Simulation summary

pristine Pt(111), ordered monolayer of the sulfonic acid C6H6O3S (R-SO3H → RSO3* + ½ H2, R = phenyl), 4.28 molecules per nm², 2 per cell by optB88-vdW on rev-vdW-DF2 geometries (remark: not checked against measurements; noisy by about 0.05 eV) -> Φ_bare 5.99 eV
bare CoSi2(111), ending in a Si-Co-Si trilayer, ordered monolayer of the thiol C18H38S (R-SH → RS* + ½ H2, R = octadecyl), 5.47 molecules per nm², 2 per cell by optB88-vdW on rev-vdW-DF2 geometries (remark: not checked against measurements; noisy by about 0.05 eV) -> Φ_bare 5.31 eV
pristine RuO2(110), ordered monolayer of C6H6O (R-OH → RO* + H*, R = phenyl, H* on a surface anion), 5.1 molecules per nm², 2 per cell by r2SCAN+rVV10 on rev-vdW-DF2 geometries (remark: not checked against measurements; r2SCAN+rVV10's magnetism here may be an artefact) -> Φ_bare 5.61 eV
pristine Al(111), ordered monolayer of the alkyne C6H10 (R-C≡CH → RCC* + ½ H2, R = butyl), 3.63 molecules per nm², 1 per cell by BEEF-vdW on rev-vdW-DF2 geometries (remark: not checked against measurements) -> Φ_bare 4.29 eV
pristine Pd(111), ordered monolayer of the amine C6H7N (R-NH2 → RNH2*, R = phenyl), 5.09 molecules per nm², 2 per cell by optB88-vdW on rev-vdW-DF2 geometries (remark: not checked against measurements; r2SCAN+rVV10's magnetism here may be an artefact; noisy by about 0.05 eV) -> Φ_bare 5.59 eV
pristine Ir(111), ordered monolayer of the alkyne C20H38 (R-C≡CH → RCC* + ½ H2, R = octadecyl), 3.93 molecules per nm², 1 per cell by r2SCAN+rVV10 on rev-vdW-DF2 geometries (remark: not checked against measurements) -> Φ_bare 5.63 eV
bare WC(0001), ending in W, ordered monolayer of the carboxylic acid C13H26O2 (R-COOH → RCOO* + ½ H2, R = dodecyl), 4.55 molecules per nm², 1 per cell by optB88-vdW on rev-vdW-DF2 geometries (remark: not checked against measurements; noisy by about 0.05 eV) -> Φ_bare 5.07 eV
pristine Au(111), ordered monolayer of the sulfonic acid C4H10O3S (R-SO3H → RSO3* + ½ H2, R = butyl), 3.43 molecules per nm², 1 per cell by optB88-vdW on rev-vdW-DF2 geometries (remark: not checked against measurements; noisy by about 0.05 eV; without the herringbone reconstruction) -> Φ_bare 5.47 eV